DFT results

Task: estimate the DD-r2SCANH result for a neutral vacancy on the Hf sublattice in CsRbAg2HfSe4 (P2) (36-atom supercell).
Answer: calculated widest gap near the Fermi level 1.661 eV, net spin moment of the cell 2 μB and largest spin moment on one atom 0.476 μB

Q: What does HISS give for a two-dimensional structure of scandium oxychloride (ScOCl) (Pmmn) (1L) (remark: doubtful)?
A: The electron effective mass is 1.13 electron masses.

Q: What does LDA give for the (010) surface of MgZrNi2 (Amm2) (10.1 Å film)?
A: The work function is 4.01 eV.

Task: estimate the TASK result for a neutral vacancy on the Br sublattice in Cs2TeCl4Br2 (I4/mmm) (36-atom supercell).
Answer: net spin moment of the cell 0.990 μB and largest spin moment on one atom 0.400 μB

Q: What does PBEsol give for the FeCoPt4Ni2 (100) surface (I4/mmm) (9.5 Å slab)?
A: The magnetic moment is 0.95 μB per atom.

Q: What does r2SCAN give for a neutral vacancy on the Pt sublattice in Hf6PtBi (Pm-3) (32-atom supercell)?
A: The mean outward shift of the defect site's first shell of neighbours is 0.076 Å and the largest shift of a host atom is 0.081 Å.

Q: What does SevenNet-0 (machine-learned potential) give for a Ru atom occupying a Sc lattice site in Sc4C3 (I-43d) (1/16 substitution)?
A: The substitution energy is 0.28 eV.

Task: estimate the OFR2 result for Co substituting for Rh (site 2 of 2) in NbRh (P2/m) (1 in 12).
Answer: density of states within about 0.4 eV of the Fermi level 0.960 states/eV per atom